Computed values

When a substitutional Pt impurity at the Co site (Pt_Co) in B2 CoSi (1 out of 16) is calculated with PBE, the largest spin moment on one atom is 0.630 μB.

We ran HSE06@PBE on Cd3SeTe2(0 1 0) (Imm2, no. 44) (d_slab = 20.2 Å) and found that its electron affinity is 4.2 eV.

When neutral antisite Sn on the Si sublattice (Sn_Si) (site 1 of 3) in ordered Sn0.25Si0.75C (P3m1, no. 156) (vs. pure elements, 32 atoms/cell) is calculated with PBEsol, the defect formation energy is 2.5 eV.

When CoFe(1 0 0) (Cmmm, no. 65) (d_slab = 5.6 Å) is calculated with PBE, the work function is 3.7 eV.

When AsF6Na(0 0 1) (Fm-3m, no. 225) (d_slab = 12.1 Å) is calculated with PBEsol, the ionization potential is 9.7 eV.

When neutral H in an interstitial position (H_i) in As3GaIn4P2 (Cm, no. 8) (periodic cell with 30 atoms) is calculated with PBE (remark: doubtful), the net spin moment of the cell is 0.375 μB and the largest spin moment on one atom is 0.060 μB.

When a two-dimensional (2D) nanosheet of Br2I2PbSr (C2/m, no. 12) (layer count 1) is calculated with PBE+D3(BJ), the ionization potential is 6.6 eV.

We ran LAK on a neutral C vacancy in HfWC (P3m1) (27-atom cell, from the pure elements) (remark: doubtful: it includes the strain energy of another functional's geometry) and found that its defect formation energy is 2.8 eV.

We ran PBE+D3(BJ) on BiS4Sb3Se2 (Cm, no. 8) and found that its density is 5.735 g/cm³, its mean distance to the nearest neighbour is 2.737 Å, its lattice constant a is 18.53 Å, its lattice constant b is 3.952 Å, its lattice constant c is 6.858 Å and its β of the conventional cell is 97.19 °.

When hexagonal CW (at a (0001) biaxial strain of +0.5%) is calculated with rev-vdW-DF2, the density of states within about 0.4 eV of the Fermi level is 0.159 states/eV per atom.

We ran r2SCAN on a neutral O vacancy defect (v_O) (site 2 of 6) in NbO8Zr3 (Pmm2, no. 25) (vs. pure elements, 24 atoms/cell) and found that its defect formation energy is 6.2 eV.

We ran PBEsol on ordered Ga0.6Al0.4As(0 1 0) (Cm, no. 8) (d_slab = 4.0 Å) and found that its calculated band gap is 1.7 eV. Experiment gives Ga0.6Al0.4As (alloy, F-43m) a band gap of 1.92 eV (film, 296 K, band-edge photoluminescence peak energy, composition by AES).

We ran PBEsol on TiSn2O6 (C2) and found that its volume is 13 Å³ per atom.

We ran PBE on a two-dimensional (2D) nanosheet of SnTe4Zr and found that its lattice constant a is 3.990 Å, its lattice constant b is 7.270 Å and its height between the outermost atoms is 3.577 Å.

We ran r2SCAN+D3(BJ) on a neutral Sb vacancy (6-fold site) in orthorhombic Sb2Se3 (Pnma) (40-atom cell) and found that its mean outward shift of the defect site's first shell of neighbours is -0.057 Å and its largest shift of a host atom is 0.412 Å.

When Fe3Ni8Pt (Pmmm, no. 47) is calculated with PBEsol, the density of states within about 0.4 eV of the Fermi level is 0.890 states/eV per atom, the spin polarisation near the Fermi level is -54.95 % and the largest spin moment on one atom is 2.873 μB.

We ran r2SCAN on a neutral Si vacancy defect (v_Si) (site 3 of 3) in ordered Ge0.125Si0.875 (I-42m, no. 121) (32-atom simulation cell, Ge-rich chemical potentials) and found that its defect formation energy is 3.8 eV.

When ordered InP0.6As0.4 (I-4m2, no. 119) is calculated with PET-OMat-S (machine-learned potential), the bulk modulus is 54 GPa.

When a substitutional P impurity at the N site (P_N) (next to 4 Hf and 2 Zr) in ordered Hf0.5Zr0.5N (P-1, no. 2) (1 out of 16) is calculated with r2SCAN, the density of states within about 0.4 eV of the Fermi level is 0.316 states/eV per atom.

We ran PBEsol on C40 NbSi2(0001) (P6_222, no. 180) (d_slab = 4.4 Å) and found that its surface energy is 2.4 J/m².

We ran PBEsol+D3(BJ) on alpha-HgI2 (P4_2/nmc, no. 137) and found that its calculated smallest direct gap is 1.034 eV. Measurements on it find a band gap of 2.15 eV (tetragonal).

We ran r2SCAN on beta-AlNi(1 1 0) (d_slab = 8.2 Å) and found that its calculated band gap is 0.0 eV. In experiments on bulk AlNi (CsCl structure, Pm-3m), the band gap is 0 eV (metallic, no gap).

We ran PBEsol on a substitutional Ti impurity at the In site (Ti_In) in ordered Sc0.5In0.5N (R-3m, no. 166) (+1.6% biaxial strain in the (0001) plane (cubic {111}), 14.3% Ti substitution) and found that its lattice constant a is 3.300 Å, its lattice constant c is 15.28 Å, its mean distance from the doped site to its 6 nearest neighbours is 2.203 Å and its change in volume per atom is -0.859 %.

We ran HSE06 on 2H-CSi(10-10) (P6_3mc, no. 186) (16.0 Å layer with hydrogen surface passivation) and found that its calculated smallest direct gap is 3.914 eV. Experiment gives bulk CSi (3C, F-43m) a smallest direct gap of 6.0 eV (298 K).

We ran rev-vdW-DF2 on AsFPt (P3m1, no. 156) and found that its calculated band gap is 0.4 eV.

We ran MACE-MPA-0 (machine-learned potential) on O6Pb2SnTi (R3m, no. 160) and found that its energy of formation is -2.0 eV per atom.

We ran PBEsol on a substitutional Ni impurity at the Cu site (Ni_Cu) in Al4CuW (Cmme, no. 67) (1 out of 6) and found that its lattice constant a is 5.264 Å, its lattice constant b is 8.756 Å, its lattice constant c is 8.599 Å, its mean distance from the doped site to its 10 nearest neighbours is 2.543 Å and its change in volume per atom is 0.431 %.

We ran revTPSS on the (0 0 1) surface plane of karrooite (MgO5Ti2) (d_slab = 10.0 Å) and found that its ionization potential is 6.0 eV.

When a two-dimensional (2D) nanosheet of GeS2Se2Sn (Cm, no. 8) (layer count 1) is calculated with revPBE+D3(BJ), the ionization potential is 6.0 eV.

When La substituting for Hf in Pb2HfTiO6 (Pmm2) (1 in 4) is calculated with PBE, the lattice constant a is 3.979 Å, the lattice constant b is 7.853 Å, the lattice constant c is 4.857 Å, the mean distance from the doped site to its 6 nearest neighbours is 2.470 Å and the change in volume per atom is 8.970 %.

When a neutral N vacancy defect (v_N) (site 4 of 6) in AlIn2N3 (Cm, no. 8) (periodic cell with 24 atoms) is calculated with r2SCAN+D4 (remark: doubtful), the net spin moment of the cell is 0.458 μB and the largest spin moment on one atom is 0.029 μB.

When the (11-20) surface of ScCdInO4 (R3m) (8.5 Å film) is calculated with SevenNet-l3i5+D3(BJ) (machine-learned potential), the surface energy is 1.2 J/m².